HSE06 run on an O vacancy in amorphous In-Zn oxide (In:Zn = 1:2), 156-atom sample no. 3, Fermi level at the conduction band minimum, against ½O2 (remark: a learned potential made the glass; not checked against measurements) finished: lowest defect formation energy over all sites, charge state +2 = 1.35 eV, lowest defect formation energy over all sites, charge state 0 = 1.96 eV
HSE06 (relaxed in HSE06) run on H_i in low-density a-InGaZnO4 (ρ = 5.24 g/cm³), number of atoms: 168, sample index: 6, Fermi level: CBM, reference: ½H2 (remark: a learned potential made the glass; not checked against measurements) finished: E_form at the most stable site (q = -1, hydride only for q = -1) = 0.18 eV
HISS run on oxygen vacancy in amorphous Ga–Zn–O (Ga:Zn = 1:5), number of atoms: 150, sample index: 2, Fermi level: CBM, reference: ½O2 (remark: a learned potential made the glass; not checked against measurements) finished: lowest defect formation energy over all sites, charge state +2 = 3.71 eV
HSE06 run on an O vacancy in amorphous Ga-Zn oxide (Ga:Zn = 1:2), 156-atom sample no. 4, Fermi level at the conduction band minimum, against ½O2 (remark: a learned potential made the glass; not checked against measurements) finished: lowest defect formation energy over all sites, charge state +2 = 2.94 eV, lowest defect formation energy over all sites, charge state 0 = 2.85 eV
r2SCAN run on O vacancy in amorphous In–Ga–Zn–O with a cation ratio In:Ga:Zn of 4:2:3, number of atoms: 168, sample index: 6, Fermi level: CBM, reference: ½O2 (remark: a learned potential made the glass; not checked against measurements; corrected for the glass's own relaxation) finished: lowest defect formation energy over all sites, charge state +2 = 1.68 eV
r2SCAN run on hydrogen interstitial (H_i) in a-In-Ga-Zn-O with In:Ga:Zn = 2:1:3, number of atoms: 162, sample index: 2, Fermi level: CBM, reference: ½H2 (remark: a learned potential made the glass; not checked against measurements) finished: lowest defect formation energy over all sites, charge state +1 = -1.47 eV, E_form at the most stable site (q = -1, hydride only for q = -1) = 0.72 eV
HSE06 (relaxed in HSE06) run on hydrogen interstitial (H_i) in a-In-Ga-Zn-O with In:Ga:Zn = 2:1:1, number of atoms: 171, sample index: 4, Fermi level: CBM, reference: ½H2 (remark: a learned potential made the glass; not checked against measurements; includes a lasting rearrangement of the glass) finished: energy of formation at the most favourable site as a hydroxyl group with two neighbouring trapped electrons (charge -1) = -0.06 eV
HSE06 (relaxed in HSE06) run on vacant O site in amorphous Ga2O3, number of atoms: 180, sample index: 4, Fermi level: CBM, reference: ½O2 (remark: a learned potential made the glass; not checked against measurements) finished: lowest defect formation energy over all sites, charge state 0 = 2.87 eV
HISS run on oxygen vacancy in amorphous In–Zn–O (In:Zn = 1:5), number of atoms: 150, sample index: 1, Fermi level: CBM, reference: ½O2 (remark: a learned potential made the glass; not checked against measurements; corrected for the glass's own relaxation) finished: lowest defect formation energy over all sites, charge state +2 = 2.65 eV
DD-PBE0 run on hydrogen interstitial defect in a-In-Ga-O, In/Ga = 1/5, number of atoms: 180, sample index: 3, Fermi level: CBM, reference: ½H2 (remark: a learned potential made the glass; not checked against measurements) finished: lowest defect formation energy over all sites, charge state +1 = -0.58 eV, E_form at the most stable site (q = -1, hydride only for q = -1) = 0.23 eV
HSE06 (relaxed in HSE06) run on hydrogen interstitial (H_i) in a-In-Ga-Zn-O with In:Ga:Zn = 2:1:2, mean over samples, Fermi level at the conduction band minimum, against ½H2 (remark: a learned potential made the glass; not checked against measurements) finished: lowest defect formation energy over all sites, charge state +1 = -1.26 eV, E_form at the most stable site (q = -1, hydride only for q = -1) = 0.81 eV
DD-PBE0 run on an O vacancy in amorphous In-Ga-Zn oxide (In:Ga:Zn = 4:1:1), 174-atom sample no. 5, Fermi level at the conduction band minimum, against ½O2 (remark: a learned potential made the glass; not checked against measurements; corrected for the glass's own relaxation) finished: lowest defect formation energy over all sites, charge state +2 = 2.28 eV
HSE06 run on hydrogen interstitial (H_i) in a-In-Ga-Zn-O with In:Ga:Zn = 1:2:1, number of atoms: 171, sample index: 8, Fermi level: CBM, reference: ½H2 (remark: a learned potential made the glass; not checked against measurements; includes a lasting rearrangement of the glass) finished: energy of formation at the most favourable site as a hydroxyl group with two neighbouring trapped electrons (charge -1) = -0.80 eV
DD-PBE0 run on hydrogen interstitial (H_i) in a-In-Ga-Zn-O with In:Ga:Zn = 3:1:1, number of atoms: 168, sample index: 1, Fermi level: CBM, reference: ½H2 (remark: a learned potential made the glass; not checked against measurements) finished: lowest defect formation energy over all sites, charge state +1 = -0.95 eV, E_form at the most stable site (q = -1, hydride only for q = -1) = 0.62 eV
HISS run on hydrogen interstitial (H_i) in a-In-Ga-Zn-O with In:Ga:Zn = 1:1:2, number of atoms: 162, sample index: 5, Fermi level: CBM, reference: ½H2 (remark: a learned potential made the glass; not checked against measurements; includes a lasting rearrangement of the glass) finished: energy of formation at the most favourable site as a hydroxyl group with two neighbouring trapped electrons (charge -1) = 0.50 eV
r2SCAN run on O vacancy in amorphous In–Ga–Zn–O with a cation ratio In:Ga:Zn of 1:3:6, mean over samples, Fermi level at the conduction band minimum, against ½O2 (remark: a learned potential made the glass; not checked against measurements) finished: lowest defect formation energy over all sites, charge state +2 = 2.37 eV, lowest defect formation energy over all sites, charge state 0 = 2.77 eV